crystal	system	theory	average anion off-centering along the polar direction, relative to the fluorite sites [angstrom]
polar orthorhombic ZrO2 (space group Pca2₁)	(011) thin film under +2% biaxial strain	r2SCAN+rVV10	0.266